[r²SCAN] BaInGe in P3m1: colour parameter L* = 70, a* value = 6, CIE 1976 b* coordinate = -1, chroma in the CIE L*a*b* colour space = 6
[r²SCAN] Hf₄Ru₅Al in P4/mmm: colour parameter L* = 75, a* value = 1, CIE 1976 b* coordinate = 1, chroma in the CIE L*a*b* colour space = 2
[r²SCAN] LaCuSi in P-6m2: colour parameter L* = 71, a* value = 3, CIE 1976 b* coordinate = -1, chroma in the CIE L*a*b* colour space = 4
[r²SCAN] CaAu₅Al₂ in Immm: colour parameter L* = 90, a* value = -3, CIE 1976 b* coordinate = 3, chroma in the CIE L*a*b* colour space = 4
[r²SCAN] V4MoRu in P4/mmm: colour parameter L* = 82, a* value = 0.00, CIE 1976 b* coordinate = 0.00, chroma in the CIE L*a*b* colour space = 0.00
[r²SCAN] LaRhAgGa₂ in P4/nmm: colour parameter L* = 79, a* value = -1, CIE 1976 b* coordinate = 5, chroma in the CIE L*a*b* colour space = 5
[r²SCAN] Ag₂ZnAlS₄ in I-4: colour parameter L* = 39, a* value = 1, CIE 1976 b* coordinate = -9, chroma in the CIE L*a*b* colour space = 9
[r²SCAN] Zr₂Ni₂Zn in Immm: colour parameter L* = 78, a* value = 1, CIE 1976 b* coordinate = 1, chroma in the CIE L*a*b* colour space = 2